compound; space group; system; functional; remark; result
BaCoSi₂; Pmmn, no. 59; Sr(Ba), 1 in 8; hybrid DFT (HSE06); -; average DOS within approximately ±0.4 eV of the Fermi level 0.414 states/eV per atom
IrTi₃; Fm-3m, no. 225; -; DFT (r2SCAN); -; ΔHf -0.6 eV per atom
Br₂Cr; P4₂/mnm, no. 136; (001) facet, 3.7 Å film; PBEsol+U; doubtful: it includes the strain energy of another functional's geometry; E_surf 0.2 J/m2
ordered Sn₀.₂₅Ge₀.₇₅; Imm2, no. 44; (010) facet, 13.7 Å film, hydrogen-capped; DFT (PBEsol); -; computed band gap 0.0 eV
Y3PS2; P-3m1; -; DFT (PBEsol); -; average volume per atom 21 Å3/atom
Al₃Pt₂Sr₂; C2/m, no. 12; (001) facet, 6.5 Å film; DFT (PBEsol); -; E_surf 1.2 J/m2
pyrochlore Ge₂Lu₂O₇; -; Ga(Ge), 1 in 8; BEEF-vdW; -; "computed max. energy gap near EF 3.658 eV; computed highest occupied to lowest unoccupied eigenvalue gap 0.000 eV"
NbNi₂Sn; -; (110) thin film, about 11 Å thick, with Al for the outermost Sn; hybrid DFT (HSE06); -; average DOS within approximately ±0.2 eV of the Fermi level 0.418 states/eV per atom